DFT-r2SCAN predicts that the (010) facet of orthorhombic Ag3BiTe4 [#31] (film 15.5 angstroms in thickness) has a specific surface energy of 0.20 J/m^2.

DFT (LDA) predicts that the (110) facet of orthorhombic AlAuCaSr [#38] (film 10.9 angstroms in thickness) (remark: doubtful: it includes the strain energy of another functional's geometry) has a specific surface energy of 0.73 J/m^2.

HISS predicts that the (100) facet of monoclinic AlO3V [#11] (film 14.7 angstroms in thickness) (remark: not the ground state; doubtful: it includes the strain energy of another functional's geometry) has a specific surface energy of 1.73 J/m^2.

DFT-PBEsol gives the (100) facet of tetragonal AuHfNb [#129] (film 8.5 angstroms in thickness) a specific surface energy of 2.25 J/m^2.

DFT-r2SCAN predicts that the (0001) facet of rhombohedral As8Pd3Rh [#148] (film 3.5 angstroms in thickness) has a specific surface energy of 0.79 J/m^2.

PET-MAD-S 1.6 (machine-learned potential) predicts that the (110) facet of tetragonal Al3NiRh2 [#123] (film 4.2 angstroms in thickness) has a specific surface energy of 2.03 J/m^2.

DFT-HSE06 predicts that the (010) facet of orthorhombic CsH2O2P [#62] (film 9.9 angstroms in thickness) has a specific surface energy of 0.13 J/m^2.

DFT-PBEsol predicts that the (11-20) facet of hexagonal AuCaSb [#186] (film 7.0 angstroms in thickness) has a specific surface energy of 0.81 J/m^2.